Calculated properties

RPBE ΔSCF on r2SCAN+rVV10 geometries predicts that a surface Cu atom (bonded to 8 Cu, and to B and Cl of the adsorbate; 0.1 Å above the adsorbate-free surface's top heavy atom; one of 2 alike) beside intact adsorbed BCl3 on bare Cu(100) (coverage 0.99 per nm²) (remark: its lab check passed, but had no case like this) has a binding energy of the Cu 2p3/2 photoemission line (zero at the Fermi level, calibrated using one measured line) of 932.77 eV and a Cu 2p3/2 binding energy shift relative to the substrate peak of -0.04 eV. PBEsol ΔSCF on r2SCAN+rVV10 geometries gives a surface Cu atom (bonded to O, and to Cl of the adsorbate; 0.7 Å below the adsorbate-free surface's top heavy atom) beside reacted SiHCl3 (split into Cl2HSi (on Cu and O) and Cl (on Cu)) on bare Cu$_2$O(111) surface (coverage 0.81 per nm²) (remark: its lab check passed, but had no case like this; another termination may be more stable; the surface is metastable, as it has a lower form; includes a rearrangement of the slab; its calibration, in a metal, may not carry over; other products may be lower; less sure for a transition metal in a compound) a Cu 2p3/2 binding energy (referenced to the vacuum level of the adsorbate-free surface, calibrated to one measured line) of 937.71 eV.